Computed values

HSE06 hybrid DFT run on Mo3GaC2 in P63/mmc, on the lattice of Cr3GaC2 finished: DOS within ~0.4 eV of E_F = 0.469 states/eV per atom
DFT-LDA run on Co8Sn in I4/mmm, spins ferromagnetic finished: DOS within ~0.4 eV of E_F = 1.134 states/eV per atom, spin polarization ratio near the Fermi energy = -40.05 %, maximum local spin moment = 1.398 μ_B